DFT results

* GaAlN2 (Pmmn): r2SCAN longest center-to-vertex distance in the N coordination polyhedron 2.118 Å